First-principles data

* Ni₅CoPd₃Pt (Pmm2, No. 25): MACE-MPA-0 (machine-learned potential) cell volume per atom 13 A^3/atom
* MgAgCl3 (P-31m): PET-OMAD-S (machine-learned potential) cell volume per atom 23 A^3/atom
* ordered AlP₀.₆₂₅As₀.₃₇₅ (Amm2, No. 38), Amm2 order with 54% unlike pairs: PBEsol cell volume per atom 21 A^3/atom
* Y₃PdZn₂ (P4/mmm, No. 123), +1.2% uniaxial strain along [001]: r2SCAN cell volume per atom 22 A^3/atom